Simulation summary

| compound | space group | case | functional | remark | result | experimental value |
|---|---|---|---|---|---|---|
| NbO₄Ru | Cmmm | +1% biaxial strain in the (001) plane | DFT (PBEsol) | - | density of states within about 0.2 eV of the Fermi energy 0.686 states/eV per atom; near-EF spin polarization -40.28 %; highest spin magnetic moment among all atomic sites 0.433 μB; strain-induced change in total energy 1.317 meV atom⁻¹; mean in-plane stress (negative in compression) 0.429 GPa | - |
| GeMo | P6/mmm | on the lattice of FeGe | optB88-vdW | - | density of states within about 0.2 eV of the Fermi energy 0.430 states/eV per atom | - |
| Sb₂Sn₃ | Pn3̄m | +2% biaxial strain in the (001) plane, other dimensions held | DFT (PBEsol) | doubtful: the k-mesh, or the interpolation on it, may be too coarse | density of states within about 0.2 eV of the Fermi energy 0.298 states/eV per atom | - |
| Al₄P₂SeTe | Fmm2 | at 6 GPa | DFT (PBEsol) | - | density of states within about 0.2 eV of the Fermi energy 0.339 states/eV per atom | - |
| Bi₂Te | P4/nmm | - | r²SCAN+D3(BJ) | - | density of states within about 0.2 eV of the Fermi energy 0.544 states/eV per atom | - |
| MnZn₃ | Pm3̄m | - | WC | not the ground state | density of states within about 0.2 eV of the Fermi energy 0.556 states/eV per atom; ⟨vF⟩ 4.627 10⁵ m/s; near-EF spin polarization -12.26 %; highest spin magnetic moment among all atomic sites 2.558 μB | MnZn3 (α): ordered moment = 2.5 μB (for Mn, neutron diffraction) |
| N₂PV₆ | P3̄1m | +6.75% shear strain between [11-20] and [1-100] | revTPSS | - | density of states within about 0.2 eV of the Fermi energy 0.707 states/eV per atom | - |
| Ag₅MnV | Cm | +3.38% shear strain between [010] and [001] | DFT (PBEsol) | not the ground state | density of states within about 0.2 eV of the Fermi energy 0.787 states/eV per atom; near-EF spin polarization 48.36 %; highest spin magnetic moment among all atomic sites 3.907 μB; strain-induced change in total energy 4.245 meV atom⁻¹; shear stress σs 2.505 GPa | - |
| Al₄Zn | R3̄m | - | DFT (PBE) | - | density of states within about 0.2 eV of the Fermi energy 0.378 states/eV per atom | - |
| FLi₂ | P3̄m1 | +0.8% uniaxial strain along [11-20] | DFT (PBE) | doubtful | density of states within about 0.2 eV of the Fermi energy 0.137 states/eV per atom | - |
| Co₃Fe | Cmmm | +2.4% biaxial strain in the (001) plane, other dimensions held | DFT (PBEsol) | - | density of states within about 0.2 eV of the Fermi energy 1.033 states/eV per atom; ⟨vF⟩ 3.041 10⁵ m/s; near-EF spin polarization -69.55 %; highest spin magnetic moment among all atomic sites 2.566 μB; strain-induced change in total energy 19.46 meV atom⁻¹; mean in-plane stress (negative in compression) 11.42 GPa | - |
| FeMnTi₂ | P4/mmm | +1.5% biaxial strain in the (001) plane | r2SCAN meta-GGA | doubtful | density of states within about 0.2 eV of the Fermi energy 0.699 states/eV per atom; ⟨vF⟩ 3.611 10⁵ m/s; near-EF spin polarization -55.62 %; highest spin magnetic moment among all atomic sites 1.641 μB | - |
| TaNbAsP | Imm2 | +0.75% biaxial strain in the (001) plane | DFT (PBE) | doubtful: the average over energy may be far from the value at the Fermi level itself, and can even change the other way | density of states within about 0.2 eV of the Fermi energy 0.173 states/eV per atom | - |
| CuO₂Sn | P4mm | +3% biaxial strain in the (001) plane, other dimensions held | rev-vdW-DF2 | doubtful | density of states within about 0.2 eV of the Fermi energy 0.532 states/eV per atom; ⟨vF⟩ 2.722 10⁵ m/s | - |
| Fe₂Hf | Fd3̄m | - | DFT (PBE) | - | density of states within about 0.2 eV of the Fermi energy 0.789 states/eV per atom; near-EF spin polarization -2.17 %; highest spin magnetic moment among all atomic sites 1.749 μB | - |
| HfLaN₂ | P4/mmm | - | DFT (PBE) | - | density of states within about 0.2 eV of the Fermi energy 0.256 states/eV per atom; ⟨vF⟩ 7.674 10⁵ m/s | - |
| AuMgPd₆ | P4/mmm | +1.5% biaxial strain in the (110) plane | vdW-DF-C09 | - | density of states within about 0.2 eV of the Fermi energy 0.999 states/eV per atom | - |
| BiGeInTe₄ | I4̄m2 | - | r²SCAN+rVV10 | doubtful | density of states within about 0.2 eV of the Fermi energy 0.341 states/eV per atom | - |
| Cu₂NiSn | F4̄3m | at 5 GPa | r2SCAN meta-GGA | - | density of states within about 0.2 eV of the Fermi energy 0.357 states/eV per atom; ⟨vF⟩ 9.048 10⁵ m/s | - |
| CdAl2SnO6 | P-6m2 | at 9 GPa | DFT (PBE) | - | density of states within about 0.2 eV of the Fermi energy 0.107 states/eV per atom | - |
| Ni2LiAg3H4 | Amm2 | - | DFT (PBE) | - | density of states within about 0.2 eV of the Fermi energy 0.246 states/eV per atom | - |
| HfSe₆Sn₂ | P3̄m1 | on the lattice of HfPt2Se6 | DFT-LDA | - | density of states within about 0.2 eV of the Fermi energy 0.090 states/eV per atom | - |
| ClCuMgP | P4/mmm | - | DFT (PBE) | - | density of states within about 0.2 eV of the Fermi energy 0.683 states/eV per atom | - |
| AsB₂GaN₄ | Pm | - | SCAN | - | density of states within about 0.2 eV of the Fermi energy 0.025 states/eV per atom | - |